First-principles data

r2SCAN+rVV10 run on ZnGaPO (P63mc) finished: density = 4.70 g/cm³, energy above competing phases = 203 meV/atom, cohesive energy = 3.69 eV/atom, states at Fermi level = 0.06 per eV per atom
r2SCAN run on MgMo₂O₇ (magnesium dimolybdate) (#205) finished: density = 3.06 g/cm³, energy above competing phases = 18 meV/atom, cohesive energy = 5.59 eV/atom
r2SCAN+U run on Ca3 Cr4 O8 Sr1 (#123) finished: density = 4.51 g/cm³, energy above competing phases = 90 meV/atom
r2SCAN run on Ca2 Si1 Sn1 Te6 (#2) finished: density = 4.82 g/cm³, energy above competing phases = 54 meV/atom, cohesive energy = 3.38 eV/atom, states at Fermi level = 0.14 per eV per atom
r2SCAN run on Cu4 Mg1 O5 (#15) finished: density = 5.99 g/cm³, energy above competing phases = 86 meV/atom, cohesive energy = 4.27 eV/atom
r2SCAN run on Co1 Si1 Ti2 V1 Zn1 (#129) finished: density = 5.93 g/cm³, energy above competing phases = 194 meV/atom, cohesive energy = 4.49 eV/atom, states at Fermi level = 0.66 per eV per atom
r2SCAN+U run on Ti3SiO8 (C2/c) finished: density = 4.35 g/cm³, energy above competing phases = 69 meV/atom
r2SCAN+rVV10 run on La1 Sb1 Si1 Zn1 (#115) finished: density = 6.21 g/cm³, energy above competing phases = 82 meV/atom, cohesive energy = 4.07 eV/atom, states at Fermi level = 0.21 per eV per atom
r2SCAN run on Al1 In1 Mg1 S6 Si1 (#144) finished: density = 2.81 g/cm³, cohesive energy = 4.06 eV/atom
r2SCAN run on Gd1 Ge2 Sc1 V2 (#107) finished: density = 6.41 g/cm³, energy above competing phases = 50 meV/atom, cohesive energy = 4.83 eV/atom, states at Fermi level = 0.35 per eV per atom
PBEsol run on Co1 Mg1 Pd5 V1 (#123) finished: density = 9.92 g/cm³, energy above competing phases = 23 meV/atom, states at Fermi level = 0.55 per eV per atom
r2SCAN run on MnOsB2 (P-6m2) finished: density = 11.16 g/cm³, energy above competing phases = 185 meV/atom, cohesive energy = 6.11 eV/atom, states at Fermi level = 0.39 per eV per atom